Relaxed structures from a DFT study of the reaction O-H* + GeF4 → O-GeF3* + HF (first ligand exchange) on α-cristobalite SiO2(101) with 4.9 single silanols per nm²

They can include metastable forms, forms that only their symmetry keeps from distorting, and reference structures, such as a clean host or a free molecule. Many lattices were held, and may come from another functional. Learned potentials proposed many of the starting structures, and made any amorphous part.

A slab (4 F, 1 Ge, 16 H, 64 O and 32 Si atoms), relaxed in r2SCAN+rVV10 with the first 40 atoms held:
117
Lattice="12.8567 0 0 -2.0524 12.6918 0 0 0 25" pbc="T T F"
H 7.08 2.814 6
H 3.353 5.987 6
H -0.375 9.16 6
H 8.755 12.333 6
H 1.73 0.184 6.474
H 10.859 3.357 6.474
H 7.132 6.53 6.474
H 3.405 9.703 6.474
O 5.86 1.102 7.332
O 2.133 4.275 7.332
O 11.262 7.448 7.332
O 7.535 10.621 7.332
Si 6.589 2.542 7.355
Si 2.862 5.715 7.355
Si -0.866 8.888 7.355
Si 8.264 12.061 7.355
Si 2.254 0.294 7.843
O 9.266 0.518 7.774
Si 11.383 3.467 7.843
O 5.539 3.691 7.774
Si 7.656 6.64 7.843
O 1.812 6.864 7.774
Si 3.929 9.813 7.843
O 10.942 10.037 7.774
O 0 2.816 7.898
O 9.129 5.989 7.898
O 5.402 9.162 7.898
O 1.675 12.335 7.898
Si 5.232 0.017 8.345
O 2.383 1.84 8.29
Si 1.505 3.19 8.345
O 11.512 5.013 8.29
Si 10.634 6.363 8.345
O 7.785 8.186 8.29
Si 6.907 9.536 8.345
O 4.058 11.358 8.29
O 7.806 2.577 8.414
O 4.078 5.75 8.414
O 0.351 8.923 8.414
O 9.48 12.096 8.414
Si 1.646 8.064 8.848
Si 10.78 11.239 8.848
Si 9.107 1.718 8.858
O 10.409 2.673 8.867
Si 5.378 4.895 8.858
O 6.683 5.847 8.865
O 2.953 9.017 8.87
O -0.771 12.191 8.867
O 5.235 0.643 9.832
O 1.549 3.829 9.824
O 10.652 7.003 9.824
O 6.964 10.166 9.83
O 1.401 7.48 10.334
O 10.573 10.66 10.339
O 8.924 1.145 10.364
O 5.181 4.361 10.371
O 0.128 2.119 11.213
O 9.263 5.293 11.246
O 5.541 8.445 11.202
Si 4.614 0.389 11.296
Si 0.891 3.548 11.266
Si 10.016 6.729 11.28
Si 6.327 9.86 11.274
O 1.816 11.642 11.312
O -0.15 4.732 11.609
O 8.984 7.915 11.645
O 5.284 11.052 11.624
O 3.604 1.58 11.675
Si 9.433 1.333 11.895
Si 5.671 4.54 11.909
Si 1.919 7.637 11.855
Si 11.079 10.847 11.863
O 3.401 7.012 11.988
O 10.913 0.734 12.109
O 7.149 3.929 12.097
O -0.311 10.192 12.052
O 9.503 2.887 12.313
Si 4.911 7.463 12.329
O 2.056 9.192 12.279
O -1.618 12.404 12.26
O 5.834 0.403 12.36
Si 12.464 1.096 12.364
O 2.043 3.565 12.398
Si 8.692 4.284 12.389
O 5.764 6.093 12.366
O 11.198 6.754 12.38
O 7.457 9.868 12.423
Si 1.222 10.569 12.366
Si 5.079 12.227 12.705
O 8.415 0.489 12.845
Si 3.369 2.73 12.803
O 4.643 3.723 12.849
Si -0.371 5.856 12.758
O 0.92 6.834 12.838
Si 8.807 9.043 12.805
O 10.042 10.087 12.829
O 5.025 8.33 13.708
O -0.174 1.79 13.821
O 8.849 4.986 13.845
O 1.429 11.261 13.837
H 5.014 10.455 14.087
O 4.758 11.399 14.135
H 0.715 1.726 14.199
O 3.021 2.079 14.243
H 9.741 5.04 14.214
O -0.733 5.147 14.173
H -0.383 4.265 14.342
O 8.713 8.389 14.273
H 8.314 7.517 14.363
H 4.365 8.235 14.404
H 0.865 10.996 14.575
H 3.682 1.502 14.658
F 5.192 0.44 15.056
F 3.283 9.774 15.3
Ge 3.308 11.492 15.624
F 1.788 11.481 16.46
F 4.493 11.621 16.843

A slab (4 F, 1 Ge, 16 H, 64 O and 32 Si atoms), relaxed in r2SCAN+rVV10 with the first 40 atoms held:
117
Lattice="12.8567 0 0 -2.0524 12.6918 0 0 0 25" pbc="T T F"
H 7.08 2.814 6
H 3.353 5.987 6
H -0.375 9.16 6
H 8.755 12.333 6
H 1.73 0.184 6.474
H 10.859 3.357 6.474
H 7.132 6.53 6.474
H 3.405 9.703 6.474
O 5.86 1.102 7.332
O 2.133 4.275 7.332
O 11.262 7.448 7.332
O 7.535 10.621 7.332
Si 6.589 2.542 7.355
Si 2.862 5.715 7.355
Si -0.866 8.888 7.355
Si 8.264 12.061 7.355
Si 2.254 0.294 7.843
O 9.266 0.518 7.774
Si 11.383 3.467 7.843
O 5.539 3.691 7.774
Si 7.656 6.64 7.843
O 1.812 6.864 7.774
Si 3.929 9.813 7.843
O 10.942 10.037 7.774
O 0 2.816 7.898
O 9.129 5.989 7.898
O 5.402 9.162 7.898
O 1.675 12.335 7.898
Si 5.232 0.017 8.345
O 2.383 1.84 8.29
Si 1.505 3.19 8.345
O 11.512 5.013 8.29
Si 10.634 6.363 8.345
O 7.785 8.186 8.29
Si 6.907 9.536 8.345
O 4.058 11.358 8.29
O 7.806 2.577 8.414
O 4.078 5.75 8.414
O 0.351 8.923 8.414
O 9.48 12.096 8.414
Si 5.379 4.892 8.848
Si 10.772 11.236 8.85
Si 9.108 1.72 8.854
O 10.408 2.677 8.865
O 6.678 5.852 8.866
Si 1.654 8.067 8.86
O 2.955 9.024 8.865
O -0.775 12.185 8.868
O 5.245 0.651 9.83
O 1.528 3.815 9.835
O 10.672 7.019 9.815
O 6.922 10.175 9.822
O 5.192 4.302 10.339
O 10.495 10.652 10.329
O 8.931 1.154 10.357
O 1.51 7.512 10.377
O 9.201 5.346 11.198
Si 9.986 6.762 11.246
O 1.703 11.71 11.233
Si 4.566 0.421 11.276
O 0.091 2.145 11.267
Si 0.871 3.566 11.287
O 5.429 8.584 11.295
Si 6.255 9.983 11.27
O 3.581 1.652 11.616
O -0.146 4.781 11.614
O 8.953 7.961 11.568
O 5.27 11.219 11.573
Si 11.027 10.824 11.846
Si 9.411 1.382 11.89
Si 5.675 4.535 11.866
Si 1.927 7.736 11.93
O -0.361 10.171 11.946
O 10.87 0.75 12.15
O 7.149 3.939 12.122
O 5.785 6.118 12.189
O -1.683 12.381 12.244
O 9.54 2.951 12.252
O 3.404 7.159 12.267
O 2.015 9.301 12.327
Si 1.131 10.659 12.331
O 5.727 0.425 12.405
Si 12.429 1.087 12.392
O 2.022 3.593 12.425
Si 8.696 4.321 12.356
O 11.138 6.774 12.38
Si 4.969 7.486 12.39
O 7.429 9.976 12.379
Si -0.396 5.915 12.747
Si 8.722 9.073 12.724
Si 5.031 12.314 12.742
O 8.331 0.642 12.84
Si 3.367 2.762 12.785
O 4.627 3.782 12.831
O 0.868 6.921 12.841
O 10.017 10.032 12.841
O 1.2 11.442 13.739
O 8.919 5.036 13.805
O -0.184 1.733 13.864
O 5.372 8.066 13.891
H 6.34 8.067 14.058
O 8.297 8.309 14.108
O 4.877 11.48 14.125
H 0.706 1.642 14.231
O 3.077 2.084 14.224
H 9.813 4.961 14.172
O -0.765 5.219 14.172
H 8.703 7.45 14.286
H -0.305 4.408 14.415
H 3.732 1.483 14.608
H 1.366 10.985 14.574
H 4.908 8.976 14.945
F 5.3 0.43 15.488
Ge 4.008 11.556 15.617
F 4.751 9.523 15.761
F 2.552 10.666 15.889
F 4.928 11.752 17.027

A slab (4 F, 1 Ge, 16 H, 64 O and 32 Si atoms), relaxed in r2SCAN+rVV10 with the first 40 atoms held:
117
Lattice="12.8567 0 0 -2.0524 12.6918 0 0 0 25" pbc="T T F"
H 7.08 2.814 6
H 3.353 5.987 6
H -0.375 9.16 6
H 8.755 12.333 6
H 1.73 0.184 6.474
H 10.859 3.357 6.474
H 7.132 6.53 6.474
H 3.405 9.703 6.474
O 5.86 1.102 7.332
O 2.133 4.275 7.332
O 11.262 7.448 7.332
O 7.535 10.621 7.332
Si 6.589 2.542 7.355
Si 2.862 5.715 7.355
Si -0.866 8.888 7.355
Si 8.264 12.061 7.355
Si 2.254 0.295 7.843
O 9.267 0.518 7.774
Si 11.383 3.467 7.843
O 5.539 3.691 7.774
Si 7.656 6.64 7.843
O 1.812 6.864 7.774
Si 3.929 9.813 7.843
O 10.941 10.037 7.774
O 0 2.816 7.898
O 9.129 5.989 7.898
O 5.402 9.162 7.898
O 1.675 12.335 7.898
Si 5.232 0.017 8.345
O 2.383 1.84 8.29
Si 1.505 3.19 8.345
O 11.512 5.013 8.29
Si 10.634 6.363 8.345
O 7.785 8.186 8.29
Si 6.907 9.536 8.345
O 4.058 11.358 8.29
O 7.806 2.577 8.414
O 4.078 5.75 8.414
O 0.351 8.923 8.414
O 9.481 12.096 8.414
Si 1.646 8.064 8.848
Si 10.78 11.239 8.848
Si 9.106 1.719 8.858
O 10.409 2.673 8.866
Si 5.378 4.895 8.858
O 6.683 5.847 8.864
O 2.954 9.017 8.87
O -0.77 12.191 8.867
O 5.232 0.642 9.832
O 1.549 3.829 9.824
O 10.658 7.004 9.823
O 6.961 10.165 9.83
O 1.399 7.48 10.333
O 10.574 10.661 10.34
O 8.921 1.149 10.365
O 5.182 4.361 10.371
O 0.123 2.118 11.209
O 9.249 5.296 11.23
O 5.528 8.452 11.202
Si 4.607 0.392 11.295
Si 0.886 3.548 11.263
Si 10.009 6.729 11.271
Si 6.322 9.863 11.275
O 1.804 11.647 11.312
O -0.156 4.733 11.6
O 8.978 7.917 11.63
O 5.286 11.062 11.621
O 3.599 1.587 11.67
Si 9.424 1.341 11.898
Si 5.664 4.547 11.911
Si 1.91 7.64 11.856
Si 11.068 10.848 11.868
O 3.391 7.015 11.996
O 10.903 0.744 12.117
O 7.142 3.94 12.112
O -0.321 10.197 12.067
O 9.496 2.895 12.314
Si 4.902 7.471 12.332
O 2.046 9.197 12.276
O -1.632 12.406 12.267
O 5.824 0.403 12.363
Si 12.456 1.102 12.365
O 2.034 3.567 12.399
Si 8.688 4.294 12.383
O 5.756 6.101 12.364
O 11.184 6.747 12.38
O 7.45 9.865 12.426
Si 1.214 10.574 12.367
Si 5.072 12.231 12.706
O 8.403 0.5 12.848
Si 3.362 2.734 12.802
O 4.633 3.732 12.848
Si -0.38 5.854 12.752
O 0.906 6.838 12.835
Si 8.799 9.033 12.8
O 10.028 10.085 12.827
O 5.017 8.338 13.709
O -0.175 1.806 13.816
O 8.869 5.012 13.832
O 1.431 11.264 13.838
H 5.017 10.457 14.088
O 4.751 11.399 14.134
H 0.718 1.743 14.189
O 3.014 2.079 14.239
H 9.764 5.026 14.201
O -0.737 5.135 14.164
H -0.399 4.243 14.313
H 8.437 7.43 14.315
O 8.695 8.356 14.257
H 4.353 8.252 14.404
H 0.861 11.015 14.577
H 3.675 1.502 14.655
F 5.178 0.434 15.058
F 3.268 9.764 15.288
Ge 3.287 11.481 15.614
F 1.764 11.467 16.447
F 4.466 11.605 16.841

A slab (4 F, 1 Ge, 16 H, 64 O and 32 Si atoms), relaxed in r2SCAN+rVV10 with the first 40 atoms held:
117
Lattice="12.8567 0 0 -2.0524 12.6918 0 0 0 25" pbc="T T F"
H 7.08 2.814 6
H 3.353 5.987 6
H -0.375 9.16 6
H 8.755 12.333 6
H 1.73 0.184 6.474
H 10.859 3.357 6.474
H 7.132 6.53 6.474
H 3.405 9.703 6.474
O 5.86 1.102 7.332
O 2.133 4.275 7.332
O 11.262 7.448 7.332
O 7.535 10.621 7.332
Si 6.589 2.542 7.355
Si 2.862 5.715 7.355
Si -0.866 8.888 7.355
Si 8.264 12.061 7.355
Si 2.254 0.295 7.843
O 9.267 0.518 7.774
Si 11.383 3.467 7.843
O 5.539 3.691 7.774
Si 7.656 6.64 7.843
O 1.812 6.864 7.774
Si 3.929 9.813 7.843
O 10.941 10.037 7.774
O 0 2.816 7.898
O 9.129 5.989 7.898
O 5.402 9.162 7.898
O 1.675 12.335 7.898
Si 5.232 0.017 8.345
O 2.383 1.84 8.29
Si 1.505 3.19 8.345
O 11.512 5.013 8.29
Si 10.634 6.363 8.345
O 7.785 8.186 8.29
Si 6.907 9.536 8.345
O 4.058 11.358 8.29
O 7.806 2.577 8.414
O 4.078 5.75 8.414
O 0.351 8.923 8.414
O 9.481 12.096 8.414
Si 1.646 8.064 8.848
Si 10.78 11.239 8.848
Si 9.107 1.719 8.858
O 10.409 2.673 8.866
Si 5.378 4.895 8.859
O 6.683 5.847 8.864
O 2.954 9.017 8.87
O -0.771 12.191 8.867
O 5.23 0.646 9.83
O 1.548 3.829 9.824
O 10.658 7.005 9.823
O 6.963 10.164 9.83
O 1.4 7.482 10.333
O 10.574 10.658 10.339
O 8.924 1.15 10.365
O 5.183 4.364 10.373
O 0.13 2.117 11.212
O 9.254 5.296 11.232
O 5.533 8.452 11.206
Si 4.611 0.392 11.294
Si 0.889 3.548 11.265
Si 10.012 6.729 11.272
Si 6.328 9.862 11.277
O 1.811 11.646 11.312
O -0.153 4.732 11.607
O 8.98 7.915 11.632
O 5.291 11.06 11.624
O 3.602 1.584 11.675
Si 9.432 1.341 11.896
Si 5.667 4.546 11.913
Si 1.914 7.64 11.856
Si 11.075 10.844 11.865
O 3.394 7.013 11.992
O 10.91 0.743 12.114
O 7.146 3.939 12.111
O -0.314 10.193 12.057
O 9.502 2.896 12.313
Si 4.903 7.469 12.332
O 2.052 9.195 12.28
O -1.626 12.402 12.263
O 5.835 0.407 12.352
Si 12.463 1.097 12.366
O 2.04 3.568 12.399
Si 8.692 4.293 12.384
O 5.757 6.099 12.37
O 11.188 6.748 12.379
O 7.457 9.866 12.426
Si 1.219 10.573 12.368
Si 5.081 12.235 12.702
O 8.412 0.501 12.847
Si 3.366 2.733 12.805
Si -0.377 5.856 12.754
O 0.911 6.838 12.836
Si 8.805 9.033 12.801
O 10.037 10.081 12.827
O 4.638 3.729 12.851
O 5.01 8.344 13.707
O -0.169 1.795 13.82
O 8.871 5.009 13.833
O 1.431 11.269 13.835
H 4.992 10.455 14.078
O 4.764 11.407 14.133
H 0.723 1.728 14.194
O 3.018 2.082 14.244
H 9.765 5.025 14.203
O -0.738 5.145 14.17
H -0.383 4.264 14.336
H 8.432 7.436 14.32
O 8.701 8.359 14.26
H 4.385 8.207 14.428
H 0.888 10.995 14.585
H 3.682 1.508 14.659
F 5.218 0.475 15.026
F 3.302 9.816 15.339
Ge 3.339 11.539 15.627
F 1.815 11.549 16.456
F 4.523 11.698 16.844

A slab (4 F, 1 Ge, 16 H, 64 O and 32 Si atoms), relaxed in r2SCAN+rVV10 with the first 40 atoms held:
117
Lattice="12.8567 0 0 -2.0524 12.6918 0 0 0 25" pbc="T T F"
H 7.08 2.814 6
H 3.353 5.987 6
H -0.375 9.16 6
H 8.755 12.333 6
H 1.73 0.184 6.474
H 10.859 3.357 6.474
H 7.132 6.53 6.474
H 3.405 9.703 6.474
O 5.86 1.102 7.332
O 2.133 4.275 7.332
O 11.262 7.448 7.332
O 7.535 10.621 7.332
Si 6.589 2.542 7.355
Si 2.862 5.715 7.355
Si -0.866 8.888 7.355
Si 8.264 12.061 7.355
Si 2.254 0.295 7.843
O 9.267 0.518 7.774
Si 11.383 3.467 7.843
O 5.539 3.691 7.774
Si 7.656 6.64 7.843
O 1.812 6.864 7.774
Si 3.929 9.813 7.843
O 10.941 10.037 7.774
O 0 2.816 7.898
O 9.129 5.989 7.898
O 5.402 9.162 7.898
O 1.675 12.335 7.898
Si 5.232 0.017 8.345
O 2.383 1.84 8.29
Si 1.505 3.19 8.345
O 11.512 5.013 8.29
Si 10.634 6.363 8.345
O 7.785 8.186 8.29
Si 6.907 9.536 8.345
O 4.058 11.358 8.29
O 7.806 2.577 8.414
O 4.078 5.75 8.414
O 0.351 8.923 8.414
O 9.481 12.096 8.414
Si 1.645 8.064 8.849
Si 10.778 11.237 8.85
Si 9.108 1.72 8.854
O 10.41 2.675 8.866
Si 5.379 4.896 8.857
O 6.683 5.849 8.865
O 2.954 9.015 8.869
O -0.772 12.19 8.866
O 5.237 0.63 9.838
O 1.551 3.821 9.828
O 10.669 7.012 9.818
O 6.952 10.158 9.834
O 1.403 7.481 10.335
O 10.548 10.66 10.336
O 8.925 1.155 10.361
O 5.194 4.365 10.373
O 0.142 2.101 11.219
O 9.256 5.298 11.207
O 5.5 8.483 11.241
Si 4.606 0.375 11.301
Si 0.897 3.533 11.271
Si 10.018 6.729 11.262
Si 6.327 9.876 11.288
O 1.77 11.651 11.306
O -0.149 4.715 11.613
O 8.981 7.908 11.624
O 5.299 11.077 11.644
O 3.614 1.588 11.673
Si 9.441 1.355 11.887
Si 5.681 4.546 11.91
Si 1.918 7.636 11.858
Si 11.079 10.823 11.857
O 3.398 7 11.988
O -0.311 10.166 11.989
O 10.91 0.736 12.102
O 7.162 3.945 12.115
O 9.531 2.911 12.299
Si 4.902 7.462 12.343
O 2.057 9.187 12.293
O -1.627 12.38 12.268
O 5.816 0.383 12.378
Si 12.466 1.076 12.365
O 2.048 3.558 12.407
Si 8.711 4.301 12.369
O 5.768 6.1 12.373
O 11.19 6.738 12.375
O 7.468 9.872 12.424
Si 1.206 10.563 12.372
Si 5.093 12.252 12.722
O 8.402 0.551 12.844
Si 3.383 2.733 12.802
Si -0.374 5.847 12.751
O 0.915 6.826 12.835
Si 8.804 9.022 12.796
O 10.049 10.053 12.828
O 4.652 3.734 12.85
O 4.992 8.308 13.744
O -0.18 1.775 13.821
O 8.911 5.027 13.815
O 1.353 11.232 13.841
H 4.964 10.488 14.125
H 0.692 1.662 14.226
H 9.809 5.008 14.178
O -0.741 5.139 14.169
O 8.644 8.321 14.239
O 4.872 11.459 14.18
O 3.062 2.092 14.254
H -0.386 4.256 14.331
H 8.587 7.358 14.263
H 4.838 7.851 14.576
H 1.657 10.678 14.569
H 3.748 1.56 14.68
F 5.583 0.702 15.14
F 3.234 10.451 15.787
Ge 3.999 11.99 16.032
F 5.593 11.927 16.626
F 3.141 12.394 17.465

A slab (4 F, 1 Ge, 16 H, 64 O and 32 Si atoms), relaxed in r2SCAN+rVV10 with the first 40 atoms held:
117
Lattice="12.8567 0 0 -2.0524 12.6918 0 0 0 25" pbc="T T F"
H 7.08 2.814 6
H 3.353 5.987 6
H -0.375 9.16 6
H 8.755 12.333 6
H 1.73 0.184 6.474
H 10.859 3.357 6.474
H 7.132 6.53 6.474
H 3.405 9.703 6.474
O 5.86 1.102 7.332
O 2.133 4.275 7.332
O 11.262 7.448 7.332
O 7.535 10.621 7.332
Si 6.589 2.542 7.355
Si 2.862 5.715 7.355
Si -0.866 8.888 7.355
Si 8.264 12.061 7.355
Si 2.254 0.294 7.843
O 9.266 0.518 7.774
Si 11.383 3.467 7.843
O 5.539 3.691 7.774
Si 7.656 6.64 7.843
O 1.812 6.864 7.774
Si 3.929 9.813 7.843
O 10.942 10.037 7.774
O 0 2.816 7.898
O 9.129 5.989 7.898
O 5.402 9.162 7.898
O 1.675 12.335 7.898
Si 5.232 0.017 8.345
O 2.383 1.84 8.29
Si 1.505 3.19 8.345
O 11.512 5.013 8.29
Si 10.634 6.363 8.345
O 7.785 8.186 8.29
Si 6.907 9.536 8.345
O 4.058 11.358 8.29
O 7.806 2.577 8.414
O 4.078 5.75 8.414
O 0.351 8.923 8.414
O 9.48 12.096 8.414
Si 9.107 1.719 8.854
O 10.409 2.674 8.867
Si 5.38 4.896 8.855
O 6.683 5.85 8.864
Si 1.651 8.066 8.854
O 2.955 9.021 8.867
Si 10.776 11.236 8.851
O -0.774 12.189 8.868
O 5.232 0.634 9.837
O 1.535 3.814 9.834
O 10.667 7.01 9.82
O 6.944 10.196 9.815
O 10.535 10.649 10.335
O 8.92 1.145 10.356
O 5.201 4.351 10.365
O 1.459 7.494 10.353
O 9.25 5.308 11.222
O 5.499 8.491 11.18
Si 6.285 9.905 11.249
Si 4.577 0.403 11.293
O 0.112 2.128 11.259
Si 0.883 3.553 11.285
Si 10.01 6.739 11.263
O 1.706 11.699 11.297
O -0.143 4.758 11.621
O 8.969 7.923 11.608
O 5.244 11.09 11.614
O 3.612 1.641 11.653
Si 9.425 1.345 11.884
Si 5.692 4.559 11.897
Si 1.943 7.692 11.887
Si 11.055 10.817 11.859
O -0.335 10.164 12.005
O 10.89 0.722 12.114
O 7.163 3.941 12.126
O 3.427 7.096 12.107
O 9.528 2.903 12.284
O 5.811 6.122 12.305
O 2.054 9.253 12.293
O -1.652 12.376 12.256
O 5.777 0.389 12.383
Si 12.443 1.073 12.383
O 2.035 3.583 12.421
Si 8.714 4.294 12.377
O 11.176 6.768 12.383
Si 4.966 7.495 12.351
O 7.435 9.926 12.38
Si 1.173 10.608 12.376
Si 5.056 12.255 12.711
O 8.371 0.547 12.831
Si 3.384 2.771 12.799
O 4.644 3.783 12.846
Si -0.369 5.897 12.753
O 0.912 6.883 12.835
Si 8.745 9.05 12.753
O 10.024 10.036 12.833
O 8.942 4.997 13.829
O 5.166 8.282 13.775
O 1.301 11.289 13.838
O -0.204 1.728 13.856
H 4.891 10.479 14.108
O 3.087 2.113 14.248
H 9.84 4.936 14.186
O -0.741 5.211 14.181
H 6.045 8.198 14.174
O 8.369 8.342 14.168
O 4.849 11.453 14.164
H 0.671 1.62 14.252
H -0.27 4.412 14.439
H 8.744 7.472 14.352
H 1.672 10.778 14.568
H 3.793 1.605 14.67
F 5.683 0.767 15.151
F 3.165 10.591 15.826
Ge 4.063 12.054 16.056
F 5.676 11.888 16.577
F 3.314 12.527 17.527

A slab (4 F, 1 Ge, 16 H, 64 O and 32 Si atoms), relaxed in r2SCAN+rVV10 with the first 40 atoms held:
117
Lattice="12.8567 0 0 -2.0524 12.6918 0 0 0 25" pbc="T T F"
H 7.08 2.814 6
H 3.353 5.987 6
H -0.375 9.16 6
H 8.755 12.333 6
H 1.73 0.184 6.474
H 10.859 3.357 6.474
H 7.132 6.53 6.474
H 3.405 9.703 6.474
O 5.86 1.102 7.332
O 2.133 4.275 7.332
O 11.262 7.448 7.332
O 7.535 10.621 7.332
Si 6.589 2.542 7.355
Si 2.862 5.715 7.355
Si -0.866 8.888 7.355
Si 8.264 12.061 7.355
Si 2.254 0.295 7.843
O 9.267 0.518 7.774
Si 11.383 3.467 7.843
O 5.539 3.691 7.774
Si 7.656 6.64 7.843
O 1.812 6.864 7.774
Si 3.929 9.813 7.843
O 10.941 10.037 7.774
O 0 2.816 7.898
O 9.129 5.989 7.898
O 5.402 9.162 7.898
O 1.675 12.335 7.898
Si 5.232 0.017 8.345
O 2.383 1.84 8.29
Si 1.505 3.19 8.345
O 11.512 5.013 8.29
Si 10.634 6.363 8.345
O 7.785 8.186 8.29
Si 6.907 9.536 8.345
O 4.058 11.358 8.29
O 7.806 2.577 8.414
O 4.078 5.75 8.414
O 0.351 8.923 8.414
O 9.481 12.096 8.414
Si 9.1 1.717 8.851
O 10.408 2.669 8.867
Si 5.38 4.892 8.854
O 6.682 5.848 8.867
Si 1.653 8.069 8.854
O 2.956 9.023 8.865
Si 10.78 11.239 8.853
O -0.773 12.194 8.867
O 5.271 0.675 9.816
O 1.505 3.805 9.838
O 10.665 6.985 9.835
O 6.94 10.182 9.82
O 8.853 1.131 10.334
O 5.19 4.32 10.356
O 1.474 7.525 10.365
O 10.586 10.665 10.352
Si 4.61 0.382 11.249
O 5.523 8.474 11.217
O 1.767 11.662 11.177
O 0.029 2.179 11.296
Si 0.849 3.573 11.294
O 9.241 5.295 11.257
Si 10.011 6.721 11.285
Si 6.281 9.906 11.261
O 3.571 1.567 11.613
O 8.983 7.923 11.621
O 5.237 11.088 11.605
O -0.113 4.813 11.653
Si 9.374 1.295 11.857
Si 5.692 4.515 11.887
Si 1.962 7.733 11.899
Si 11.067 10.862 11.886
O 10.84 0.641 11.995
O 7.159 3.895 12.115
O 3.434 7.116 12.129
O -0.305 10.267 12.105
O 9.523 2.852 12.262
O 5.793 6.072 12.293
O 2.08 9.296 12.307
Si 1.233 10.668 12.349
O -1.68 12.423 12.291
O 5.758 0.396 12.382
Si 12.347 1.086 12.372
O 2.047 3.556 12.386
Si 8.713 4.244 12.382
O 11.162 6.75 12.421
Si 4.985 7.467 12.377
O 7.446 9.936 12.382
Si 3.378 2.727 12.714
O 8.345 0.51 12.83
O 4.64 3.712 12.833
Si -0.344 5.941 12.8
O 0.914 6.957 12.846
Si 8.757 9.063 12.752
O 10.038 10.05 12.833
Si 5.017 12.212 12.753
O 12.467 1.765 13.835
O 5.216 8.18 13.824
O 1.432 11.461 13.77
O 8.924 4.906 13.852
H 3.224 0.939 14.094
O 3.163 1.912 14.16
O -0.641 5.282 14.248
H 6.115 8.121 14.18
O 8.384 8.376 14.179
H 2.304 11.363 14.182
O 4.652 11.499 14.168
H 9.795 4.789 14.255
H 5.003 10.614 14.327
H 8.842 7.565 14.427
H -0.031 1.24 14.562
H 0.061 4.77 14.67
F 1.918 3.885 15.164
F 1.449 0.983 15.767
Ge 2.318 2.454 16.046
F 3.912 2.274 16.615
F 1.512 2.895 17.496

A slab (3 F, 1 Ge, 15 H, 64 O and 32 Si atoms), relaxed in r2SCAN+rVV10 with the first 40 atoms held:
115
Lattice="12.8567 0 0 -2.0524 12.6918 0 0 0 25" pbc="T T F"
H 7.08 2.814 6
H 3.353 5.987 6
H -0.375 9.16 6
H 8.755 12.333 6
H 1.73 0.184 6.474
H 10.859 3.357 6.474
H 7.132 6.53 6.474
H 3.405 9.703 6.474
O 5.86 1.102 7.332
O 2.133 4.275 7.332
O 11.262 7.448 7.332
O 7.535 10.621 7.332
Si 6.589 2.542 7.355
Si 2.862 5.715 7.355
Si -0.866 8.888 7.355
Si 8.264 12.061 7.355
Si 2.254 0.295 7.843
O 9.267 0.518 7.774
Si 11.383 3.467 7.843
O 5.539 3.691 7.774
Si 7.656 6.64 7.843
O 1.812 6.864 7.774
Si 3.929 9.813 7.843
O 10.941 10.037 7.774
O 0 2.816 7.898
O 9.129 5.989 7.898
O 5.402 9.162 7.898
O 1.675 12.335 7.898
Si 5.232 0.017 8.345
O 2.383 1.84 8.29
Si 1.505 3.19 8.345
O 11.512 5.013 8.29
Si 10.634 6.363 8.345
O 7.785 8.186 8.29
Si 6.907 9.536 8.345
O 4.058 11.358 8.29
O 7.806 2.577 8.414
O 4.078 5.75 8.414
O 0.351 8.923 8.414
O 9.481 12.096 8.414
Si 9.109 1.722 8.85
O 10.41 2.677 8.864
Si 5.379 4.892 8.852
O 6.68 5.85 8.864
Si 1.65 8.064 8.853
O 2.953 9.022 8.867
Si 10.778 11.237 8.851
O -0.772 12.189 8.868
O 5.239 0.636 9.839
O 1.536 3.84 9.818
O 10.673 7.019 9.815
O 6.904 10.172 9.83
O 5.197 4.299 10.344
O 1.451 7.48 10.346
O 10.548 10.662 10.342
O 8.94 1.155 10.354
O 0.132 2.136 11.228
O 9.194 5.357 11.198
Si 9.99 6.767 11.248
Si 4.588 0.427 11.299
Si 0.873 3.577 11.259
O 5.45 8.548 11.296
Si 6.265 9.944 11.293
O 1.747 11.705 11.321
O 3.588 1.645 11.637
O -0.176 4.76 11.588
O 8.974 7.973 11.581
O 5.275 11.176 11.648
Si 9.444 1.398 11.876
Si 5.686 4.536 11.872
Si 1.931 7.666 11.882
Si 11.059 10.842 11.868
O -0.33 10.191 12.031
O 10.903 0.77 12.136
O 7.157 3.919 12.123
O 3.404 7.052 12.106
O 9.562 2.965 12.242
O 5.809 6.107 12.21
O 2.038 9.23 12.278
O -1.649 12.401 12.264
O 5.77 0.456 12.411
Si 12.461 1.108 12.376
O 2.031 3.632 12.385
Si 8.699 4.325 12.352
O 11.145 6.765 12.382
Si 4.939 7.458 12.392
O 7.445 9.96 12.396
Si 1.195 10.602 12.369
Si -0.4 5.886 12.736
Si 5.07 12.335 12.749
O 8.377 0.646 12.834
Si 3.356 2.788 12.771
O 4.639 3.77 12.839
O 0.879 6.874 12.826
Si 8.75 9.074 12.752
O 10.029 10.065 12.843
O -0.151 1.799 13.831
O 8.923 5.032 13.805
O 1.386 11.285 13.835
O 5.092 8.054 13.889
H 0.757 1.76 14.169
O 2.984 2.13 14.206
H 9.827 4.984 14.152
O -0.763 5.164 14.15
H 5.988 8.196 14.22
O 8.415 8.331 14.157
O 4.895 11.629 14.213
H -0.384 4.293 14.316
H 8.696 7.412 14.254
H 3.616 1.537 14.634
H 1.326 10.711 14.606
F 5.022 0.583 15.56
Ge 3.961 11.876 15.619
F 2.954 10.553 15.999
F 4.976 12.084 16.963
